First-principles data

TaCl5 adsorbed on bare Co(0001) (coverage 1.19 per nm², intact) was studied in r2SCAN+rVV10, where its surface distortion energy equals 0.29 eV, its deformation energy of the adsorbate equals 2.58 eV, its adsorbate-surface interaction energy relative to the deformed fragments equals -5.89 eV, its Ec^nl contribution to E_ads equals -0.90 eV, its ΔZPE of adsorption equals 0.00 eV and its harmonic wavenumber of the highest-frequency adsorbate mode equals 339 1/cm.

CaPtP (space group Pmc2₁, no. 26) (structure optimized with r2SCAN, axes chosen so that b > c > a) was studied in r2SCAN with spin–orbit coupling (remark: its Fermi surface is small, so slight doping could change this greatly; it has a gap, or nearly one, in some functional, so may be no metal), where its Sharvin conductance per unit area through the (001) plane equals 0.0201 ×10¹⁵ S/m², its Sharvin conductance per unit area through the (100) plane equals 0.0332 ×10¹⁵ S/m², its Sharvin conductance per unit area through the (010) plane equals 0.0331 ×10¹⁵ S/m², its Sharvin conductance per unit area through the (110) plane equals 0.0331 ×10¹⁵ S/m², its Sharvin conductance per unit area through the (101) plane equals 0.0304 ×10¹⁵ S/m² and its Sharvin conductance per unit area through the (011) plane equals 0.0268 ×10¹⁵ S/m².

a single nitrogen solute atom on a substitutional site 2.2 Å below the (110) surface of tungsten (off-site relaxation of N) was studied in RPBE on rescaled rev-vdW-DF2 geometries (remark: the same calculation in rev-vdW-DF2 missed its lab check on pure metals), where its N-on-W defect formation energy E_f (chemical potentials: gas-phase NH₃ − 3/2 H₂ for N, elemental solid for W) equals 3.01 eV and its ΔE_seg (this site minus the equivalent site at 4.4 Å depth) equals -0.30 eV.

Within rev-vdW-DF2//r2SCAN+rVV10, the reaction Ru(dmbd)(CO)3 → Ru(dmbd)(CO)2* + CO* (Ru(dmbd)(CO)3 = tricarbonyl(2,3-dimethylbutadiene)ruthenium) at a full inhibitor layer of bis(dimethylamino)dimethylsilane (bound by SiMe2(NMe2)2 → SiC6H17N2* + ½ H2; 1.9 per nm²) on Ru(0001) (clean surface) (1.57 nm² of surface per supercell) (remark: not checked against measurements; the inhibitors move aside, over an unknown barrier) is found to have a ΔE_rxn (separated reactants → adsorbed products) of -1.84 eV.

Within LAK on r2SCAN geometries, an In atom (bonded to 5 O; to 6 O without the defect; 2.45 Å from the defect) at an O vacancy (charge 0; the missing O was bonded to 1 In and 2 Ga; nearest metals Ga at 2.0 Å, In at 2.1 Å, Ga at 2.3 Å, In at 2.4 Å and In at 3.2 Å) in a-In-Ga-O (cation ratio In:Ga = 2:1) (remark: such values missed their lab check, which had only other elements; a learned potential made the glass) is found to have a ¹¹⁵In NQCC (C_Q) of -216 MHz.

the gas-phase reaction SnMe3(iBu) → SnHMe3 + Me2C=CH2 was studied in ωB97M-V//PBE0-D3(BJ) (remark: not checked against measurements), where its ΔH_rxn at 298 K equals 89.2 kJ/mol, its Gibbs free energy of reaction at 298 K and 1 bar equals 42 kJ/mol, its Gibbs free energy of reaction at 500 K and 1 bar equals 7 kJ/mol and its Gibbs free energy of reaction at 700 K and 1 bar equals -28 kJ/mol.

Within r2SCAN+rVV10, F-covered RuAl(110) at a coverage of 12.0 F atoms/nm², starting from the clean surface (periodic surface cell, 1.00 nm² in area) (remark: a rebuilt layer, which a real surface needn't reach; from a provisional projection; r2SCAN+rVV10's magnetism here may be an artefact) is found to have a mean ICOHP per F–Al bond, added F with 2 Al neighbours of -4.63 eV and an average covalent bond order ICOBI between F and Al for newly added F bonded to 2 Al of 0.37.

Within PBEsol ΔSCF on r2SCAN+rVV10 geometries, an O atom (in C2HF3O2; bonded to C, and to Si of the surface) of reacted CF3COOH (inserted into a surface Si-Si bond) on Si(100)-(2×1), with one OH and one H on each dimer, and every OH on the same side of the row (coverage 0.85 per nm²) (remark: other products may be lower) is found to have an O 1s core-level binding energy (CLBE, from the surface's pre-adsorption vacuum level, aligned to one measured peak) of 536.59 eV.